Calculated properties

According to PBE0-D3(BJ)//ωB97X-D3(BJ), gaseous RuCpEt(CO) (name: carbonyl(cyclopentadienyl)(ethyl)ruthenium) (remark: not checked against measurements) has a vertical ionization energy of 7.48 eV, an AIE of 7.03 eV, an electron affinity (adiabatic, anion rearranged) of 0.68 eV and a vertical detachment energy (VDE) of the structurally rearranged anion of 1.74 eV.
According to r2SCAN-D4//ωB97X-D3(BJ), the gas-phase reaction Ru(tmm)(CO)2 + Si(OH)(NH2)3 → RuH(OSi(NH2)3)(tmm)(CO)2 (second reactant: a molecular model of a silanol on nitride; surface modeled: silicon nitride; tmm: trimethylenemethane) (remark: not checked against measurements; the pair has a much lower bound form, so the molecule may stay on the site instead; the new group bends back onto the metal, which a surface may not allow; a species has a lower, rearranged form; a species is a high-lying triplet, not what would really form) has an enthalpy change from reactants to products at 298 K of 55.0 kJ/mol.
According to HSE06 ΔSCF, an N atom (bonded to 4 Ga at 1.94 to 1.95 Å; 5.8 Å into the Al0.25Ga0.75N from the interface at the N face (000-1) of Al0.25Ga0.75N) in a stack of SiO2/Al0.25Ga0.75N (polar faces) (remark: atoms' shifts narrowly missed their lab check; one small model of the interface) has a core-level shift (CLS) of N 1s from its mean binding energy at interior sites of the Al0.25Ga0.75N of 0.09 eV.
According to r2SCAN+rVV10, HfO2 (Pbcn, SG 60) with indium at 18.8% of cation sites, charge neutrality being kept by oxygen vacancies at 4.69% of oxygen sites (stress-free, one quasi-random Hf26In6O61 cell) has a V per cation of 36.44 Å^3.